With optB88-vdW//r2SCAN+rVV10, we obtain for the reaction O-H* + Ru(EtCp)2 → O-Ru(EtCp)* + EtCpH (Ru(EtCp)2 = bis(ethylcyclopentadienyl)ruthenium) at a full inhibitor layer of (dimethylamino)trimethylsilane (bound by SiMe3(NMe2) + H* → SiC3H9* + C2H7N; 2.8 per nm²), less one molecule per cell, on non-crystalline SiO$_2$ with 4.1 surface OH groups per square nanometer (simulation cell cross-section 1.45 nm²) (remark: not checked against measurements; one patch of a glass that a learned potential made; the slab has a lower form) a transition-state energy referenced to the reactants at infinite separation of 1.37 eV, an E$_a$ from the adsorbed state of 2.40 eV, a ΔE$_{rxn}$ (separated reactants → adsorbed products) of 0.29 eV and a ΔE, separated reactants → separated products of 1.74 eV. With r2SCAN on r2SCAN+rVV10 geometries, we obtain for the reaction Al-O + CH3OH → Al-OCH3 + H-O of one molecule with one Al-O bond in amorphous Al2O3 (at one 2.08 Å bond picked for a low transition state, with the attacked Al bonded to 5 O, and the leaving O to 3 Al at angles of 88° and 125° to the bond) (remark: barely checked against measurements; a learned potential made the glass; other bonds change too; probably about 0.2 eV too low, to judge by coupled cluster on molecules; the search is unsure in glasses with a metal; the attacked bond doesn't fully break; a higher saddle may lie on the way) an E$_{TS}$ (vs. free gas + empty glass) of 1.59 eV. Calculations on the reaction Hf(NMe2)4 → C8H23HfN4* + H* (by C-H scission; Hf(NMe2)4 = tetrakis(dimethylamido)hafnium) at a full inhibitor layer of methanethiol (bound by MeSH → CH3S* + ½ H2; 6.3 per nm²), less one molecule per cell, on bare (0001) face of ruthenium (simulation cell cross-section 1.57 nm²) with r2SCAN+rVV10 (remark: not checked against measurements; the inhibitors move aside, over an unknown barrier) yield a transition-state energy referenced to the reactants at infinite separation of 0.09 eV, an E$_a$ from the adsorbed state of 0.86 eV, a ΔE$_{TS}$, inhibited minus uninhibited surface, each at its best site of 3.66 eV and a ΔE$_{rxn}$ (separated reactants → adsorbed products) of -0.34 eV. With optB88-vdW//r2SCAN+rVV10, we obtain for the reaction TiCl4 → TiCl4* (between the inhibitors) at a full inhibitor layer of acetylacetone (enol) (bound by Hacac → C5H7O2* + ½ H2; 3.4 per nm²), less one molecule per cell, on clean (100) surface of TiN (simulation cell cross-section 1.78 nm²) (remark: not checked against measurements; the top may be a constrained point on the way into the layer) a transition-state energy referenced to the reactants at infinite separation of -0.84 eV. With optB88-vdW//r2SCAN+rVV10, we obtain for the reaction [C6H5N]H* + Hf(NMe2)4 → [C6H5N]Hf(NMe2)3* + HNMe2 (Hf(NMe2)4 = tetrakis(dimethylamido)hafnium) at a full inhibitor layer of aniline (bound by aniline + OH* → C6H6N* + H2O; 3.8 per nm²), less one molecule per cell, on disordered RuO$_2$/Ru(0001) with 3.8 OH nm⁻², a stand-in for ruthenium's native oxide (simulation cell cross-section 1.57 nm²) (remark: not checked against measurements; its electronic state is in doubt; one patch of a glass that a learned potential made) a transition-state energy referenced to the reactants at infinite separation of -0.24 eV, an E$_a$ from the adsorbed state of 1.04 eV, a ΔE$_{rxn}$ (separated reactants → adsorbed products) of -1.42 eV and a ΔE, separated reactants → separated products of -1.15 eV. Calculations on the reaction [C2H6N]* + AlMe2(OiPr) → Me* + [C2H6N]AlMe(OiPr) (AlMe2(OiPr) = isopropoxodimethylaluminium) at a full inhibitor layer of bis(dimethylamino)dimethylsilane (bound by SiMe2(NMe2)2 → SiC4H12N* + C2H6N*; 1.3 per nm²) on bare W(110) (1.48 nm² cell) with optB88-vdW//r2SCAN+rVV10 (remark: not checked against measurements; the top may be a constrained point on the way into the layer) yield a transition-state energy referenced to the reactants at infinite separation of 0.60 eV. With HSE06-D3(BJ)//r2SCAN+rVV10, we obtain for the reaction O-H* + Hf(NMe2)4 → O-Hf(NMe2)3* + HNMe2 (Hf(NMe2)4 = tetrakis(dimethylamido)hafnium) at a full inhibitor layer of butanethiol (bound by BuSH + OH* → C4H9S* + H2O; 2.7 per nm²) on non-crystalline TiO$_2$ with 4.1 surface OH groups per square nanometer (simulation cell cross-section 1.46 nm²) (remark: not checked against measurements; a lower path may exist; a surface atom is drawn up, over an unknown barrier; from a constrained structure, not a true saddle; one patch of a glass that a learned potential made; the top may be a constrained point on the way into the layer) a transition-state energy referenced to the reactants at infinite separation of -0.57 eV and a ΔE$_{TS}$, inhibited minus uninhibited surface, each at its best site of 1.75 eV. With HSE06-D3(BJ)//r2SCAN+rVV10, we obtain for the reaction O-H* + Ru(EtCp)2 → O-Ru(EtCp)* + EtCpH (Ru(EtCp)2 = bis(ethylcyclopentadienyl)ruthenium) at a full inhibitor layer of ethanol (bound by EtOH + OH* → C2H5O* + H2O; 5.9 per nm²), less one molecule per cell, on non-crystalline HfO$_2$ with 6.7 surface OH groups per square nanometer (simulation cell cross-section 1.19 nm²) (remark: not checked against measurements; an unconfirmed saddle; one patch of a glass that a learned potential made) a transition-state energy referenced to the reactants at infinite separation of 1.98 eV, an E$_a$ from the adsorbed state of 2.96 eV and a ΔE$_{TS}$, inhibited minus uninhibited surface, each at its best site of 1.25 eV. With HSE06-D3(BJ)//r2SCAN+rVV10, we obtain for the reaction Mo(CO)6 → MoC6O6(NH2)* (in which the surface's Si-N bond parts, with what it took from the surface in brackets) at a full inhibitor layer of HCOOH (bound by HCOOH + NH2* → CHO2* + NH3; 4.3 per nm²) on amorphous Si$_3$N$_4$ with surface densities of 4.3 NH$_2$ and 4.3 NH per nm² (simulation cell cross-section 1.16 nm²) (remark: not checked against measurements; its edge-sharing tetrahedra may be unusually reactive; one patch of a glass that a learned potential made; the slab has a lower form) a transition-state energy referenced to the reactants at infinite separation of 0.79 eV, an E$_a$ from the adsorbed state of 1.43 eV, a ΔE$_{TS}$, inhibited minus uninhibited surface, each at its best site of -0.09 eV and a ΔE$_{rxn}$ (separated reactants → adsorbed products) of -0.74 eV. Calculations on the reaction [C4H9S]* + Ru(tmm)(CO)3 → [C4H9S]Ru(tmm)(CO)2* + CO (Ru(tmm)(CO)3 = tricarbonyl(trimethylenemethane)ruthenium) at a full inhibitor layer of butanethiol (bound by BuSH → C4H9S* + ½ H2; 6.1 per nm²) on bare (0001) face of cobalt (simulation cell cross-section 1.47 nm²) with optB88-vdW//r2SCAN+rVV10 (remark: not checked against measurements; from a constrained structure, not a true saddle) yield a transition-state energy referenced to the reactants at infinite separation of 7.36 eV and an E$_a$ from the adsorbed state of 7.75 eV. With optB88-vdW//r2SCAN+rVV10, we obtain for the reaction N-H* + Hf(NMe2)4 → N-Hf(NMe2)3* + HNMe2 (Hf(NMe2)4 = tetrakis(dimethylamido)hafnium) on amorphous Si$_2$N$_2$O surface model with NH$_2$, OH and NH groups at respective areal densities of 1.7, 3.4 and 3.4 nm⁻² (simulation cell cross-section 1.18 nm²) (remark: r2SCAN+rVV10 missed its lab check on barriers; its edge-sharing tetrahedra may be unusually reactive; one patch of a glass that a learned potential made; the saddle may be that of another motion; the slab has a lower form) a transition-state energy referenced to the reactants at infinite separation of -1.21 eV. Calculations on the reaction Si-O + NH3 → Si-NH2 + H-O of one molecule with one Si-O bond in porous organosilicate glass (SiCOH) with a CH3:Si ratio of 2:3 (Si$_{27}$C$_{18}$O$_{45}$H$_{54}$ model) (one site selected for low final-state energy, d(Si–O) = 1.63 Å, ∠Si–O–Si = 138°, attacked Si with 3 O and 1 C neighbors, leaving O with 2 Si) with r2SCAN on r2SCAN+rVV10 geometries (remark: barely checked against measurements; the glass is a bond-switching model; probably about 0.2 eV too low, to judge by coupled cluster on molecules) yield an E$_{TS}$ (vs. free gas + empty glass) of 1.49 eV and an activation energy relative to the molecule's lowest-energy state next to the bond of 1.71 eV. With rev-vdW-DF2//r2SCAN+rVV10, we obtain for the reaction [C4H7O]* + Ru(tmm)(CO)3 → [C4H7O]Ru(tmm)(CO)2* + CO (Ru(tmm)(CO)3 = tricarbonyl(trimethylenemethane)ruthenium) at a full inhibitor layer of butanal (bound by butanal → C4H7O* + ½ H2; 5.9 per nm²) on bare (110) face of molybdenum (simulation cell cross-section 1.54 nm²) (remark: not checked against measurements; a structure isn't fully relaxed; from a constrained structure, not a true saddle) a transition-state energy referenced to the reactants at infinite separation of 4.86 eV and an E$_a$ from the adsorbed state of 5.23 eV. Calculations on the reaction Ru(tmm)(CO)3 → Ru(tmm)(CO)2* + CO* (Ru(tmm)(CO)3 = tricarbonyl(trimethylenemethane)ruthenium) on bare (111) face of platinum (simulation cell cross-section 1.07 nm²) with r2SCAN+rVV10 (remark: this method missed its lab check on barriers; its electronic state is in doubt) yield a transition-state energy referenced to the reactants at infinite separation of -3.70 eV. Calculations on the reaction MoO2Br2 → MoO2* + Br* + Br* (in which further bonds part too) on bare C54-TiSi2(001) (1.57 nm² cell) with r2SCAN+rVV10 (remark: this method missed its lab check on barriers; a lower path may exist; its electronic state is in doubt; other bonds change too; the slab has a lower form) yield a transition-state energy referenced to the reactants at infinite separation of -5.74 eV. Calculations on the reaction O-[C4H12NSi]* + Hf(NMe2)4 → O-Hf(NMe2)3* + [C4H12NSi]NMe2 (Hf(NMe2)4 = tetrakis(dimethylamido)hafnium) at a full inhibitor layer of bis(dimethylamino)dimethylsilane (bound by SiMe2(NMe2)2 + H* → SiC4H12N* + C2H7N; 3.1 per nm²), less one molecule per cell, on amorphous Ta2O5 with 4.7 OH per nm² (1.27 nm² cell) with r2SCAN+rVV10 (remark: not checked against measurements; from a constrained structure, not a true saddle; one patch of a glass that a learned potential made; other bonds change too; the slab has a lower form; the true top may be higher) yield a transition-state energy referenced to the reactants at infinite separation of 0.35 eV and an E$_a$ from the adsorbed state of 1.30 eV. Calculations on the reaction O-H* + Ru(tmm)(CO)3 → O-Ru(CO)3(tmm·H)* (Ru(tmm)(CO)3 = tricarbonyl(trimethylenemethane)ruthenium) at a full inhibitor layer of bis(dimethylamino)dimethylsilane (bound by SiMe2(NMe2)2 + H* → SiC4H12N* + C2H7N; 2.3 per nm²), less one molecule per cell, on hydroxylated m-ZrO$_2$(-111), bridging OH coverage 4.5 nm⁻² (simulation cell cross-section 1.33 nm²) with rev-vdW-DF2//r2SCAN+rVV10 (remark: not checked against measurements) yield a transition-state energy referenced to the reactants at infinite separation of 0.49 eV, an E$_a$ from the adsorbed state of 1.28 eV, a ΔE$_{TS}$, inhibited minus uninhibited surface, each at its best site of 0.10 eV and a ΔE$_{rxn}$ (separated reactants → adsorbed products) of -0.09 eV. Calculations on the reaction O-H* + MoCl5 → O-MoCl4* + HCl at a full inhibitor layer of (dimethylamino)trimethylsilane (bound by SiMe3(NMe2) + H* → SiC3H9* + C2H7N; 2.8 per nm²) on Cu$_2$O(100) surface bearing 5.6 bridging OH groups per nm², representing the native oxide of copper (simulation cell cross-section 1.43 nm²) with r2SCAN+rVV10 (remark: not checked against measurements; an unconfirmed saddle) yield a transition-state energy referenced to the reactants at infinite separation of 1.04 eV and a ΔE$_{TS}$, inhibited minus uninhibited surface, each at its best site of 3.28 eV.